Computed values

Task: estimate the r2SCAN+rVV10 result for an atomically thin sheet of rhombohedral BiSbTe₃ (No. 160) (2-layer) (remark: doubtful).
Answer: electron affinity 4.4 eV

Q: What does HSE06@PBE give for neutral arsenic on the indium site (As_In) (next to 1 As and 5 Br) in a sheet of Bi₂In₂As₃Br₃ (20-atom supercell) (remark: doubtful)?
A: The electron affinity is 4.7 eV.

Task: estimate the vdW-DF-C09 result for a (112̄0)-oriented surface of rhombohedral Pb₅SSe₂Te₂ (No. 160) (8.8 Å thin film).
Answer: electron affinity 3.8 eV

Q: What does HSE06 give for a neutral selenium monovacancy (V_Se) (next to 3 Sb) in a sheet of GeSb₂Se₂Te₂ (28-atom supercell) (remark: doubtful)?
A: The electron affinity is 5.7 eV.